First-principles data

Q: What does HSE06 on r2SCAN geometries give for a Zn atom (bonded to 4 O; 3.98 Å from the defect) at an O vacancy holding one H (charge +1; as H on metal; the missing O was bonded to 1 In, 1 Ga and 2 Zn; nearest metals Ga at 2.0 Å, Zn at 2.2 Å, Zn at 2.4 Å, In at 3.0 Å and Ga at 3.1 Å) in InGaZnO4 with an amorphous structure (remark: such values missed their lab check; a learned potential made the glass)?
A: The quadrupole coupling C_Q of ⁶⁷Zn is 16.7 MHz.